Simulation summary

[r2SCAN] SiO2/Si(001) (model 2), Si dangling bond (backed by three Si, a centre of the Pb family) with added F near the interface, 1.3 Å from interface 2 on the Si side (remark: one site in one model; shallow levels aren't counted; a lower structure may be missing): stable defect charge state q from VBM to CBM of Si = 0.00 e
[HISS] HfO2/SiO2/Si(110), Si dangling bond (backed by three Si, a centre of the Pb family) with added H near the interface, 0.9 Å deep in Si, interface 1, top SiO2/Si(110) interface (remark: one site in one model; shallow levels aren't counted; a lower structure may be missing): stable defect charge state q from VBM to CBM of Si = 0.00 e
[HISS] interstitial O near the interface of Hf0.5Zr0.5O2/SiO2 on Si(001), 6.5 Å into the Si from interface 1, the upper (001) face of Si against SiO2, bonded to 2 Si at charge 0 (remark: one site in one model; shallow levels aren't counted): stable defect charge state q from VBM to CBM of Si = 0.00 e
[HSE06] an O vacancy near the interface of Si2N2O on Si(001), 2.7 Å into the amorphous Si2N2O from interface 1, at a site bonded to 2 Si (remark: one site in one model; shallow levels aren't counted; the defect moves or rebonds away from this site): stable defect charge state q from VBM to CBM of Si = 0.00 e